compound	space group	case	method	remark	result
KF3	No. 166	-	HSE06	-	calculated Eg (direct) 4.594 eV
CsLuO2	No. 166	fixed CsLaO2 cell	r2SCAN	-	⟨dNN⟩ 2.621 Å; average nearest-neighbor distance at the 6-coordinate Lu site 2.414 Å
Pb4CGe3	No. 115	(001)-plane biaxial strain: -3%	r2SCAN	-	average volume per atom 28 Å³ per atom
PtSeSO8	No. 8	-	HSE06+D3	-	mean bond length at the S site for 4-fold coordination 1.483 Å; mean bond length at the Se site for 4-fold coordination 1.665 Å
SrBi2HfO6	No. 146	-	r2SCAN+D3(BJ)	-	average volume per atom 15 Å³ per atom
Au2In2BiSb	P-4m2	+3% biaxial strain in the (001) plane	r2SCAN	-	cell length a 4.922 Å; unit-cell edge length c 6.543 Å; mass per unit volume 9.996 g cm⁻³; ⟨dNN⟩ 2.929 Å; shortest bond length from Sb to its first coordination sphere 3.044 Å; longest Sb bond length in the first coordination shell 3.481 Å
CaMgSi	P4/nmm	-	r2SCAN	-	elastic constant C33 93.31 GPa; elastic constant C44 41.00 GPa; polycrystalline Poisson's ratio ν (Hill average) 0.193; longitudinal wave speed cL in a polycrystal 6.942 km/s; transverse acoustic velocity vT in polycrystalline form 4.281 km/s; θD from elastic constants 492.3 K
BaSrPdAg	No. 38	(001)-plane biaxial strain: +1%	r2SCAN	without LO-TO splitting	highest optical phonon frequency at Γ 123 cm^-1
Ba3AlO4F	I4/mcm	-	r2SCAN	-	calculated energy band gap 4.5 eV
ZnHg3S2Se2	No. 5	-	PBEsol	-	formation energy from the elements -0.3 eV atom⁻¹
BiAsSe3	R3m	at 1 GPa	MACE-MPA-0+D3(BJ) (machine-learned potential)	-	lowest zone-center optical phonon frequency (negative if imaginary) 57.25 cm^-1
Eu2Ag6AlGa3	P-6m2	-	PBEsol	-	bulk modulus 80 GPa
Sb2S2Se	R-3m	-	optB86b-vdW	-	bulk modulus 37 GPa
Nb2IrPt5	I4/mmm	-	AM05	-	formation energy from the elements -0.5 eV atom⁻¹
RbCdTlCl6	No. 149	fixed CsCdTlCl6 cell	DSH	-	calculated energy band gap 5.8 eV
MgCd2Se2Te	No. 8	-	r2SCAN+rVV10	-	average volume per atom 30 Å³ per atom